DFT results

| crystal | system | theory | r(Ru–N_amine) [Å] | Ru–OH bond length [Å] | min. Ru–water bond length [Å] | maximum Ru–O distance to coordinated water [Å] |
|---|---|---|---|---|---|---|
| dication [Ru(C2H8N2)(OH)(H2O)3]²⁺ in water | octahedral, doublet, ligand bound by 2 amine N; ligand, in any protonation state: ethylenediamine | B3LYP-D4/C-PCM with no outer waters | 2.077 | 1.927 | 2.121 | 2.159 |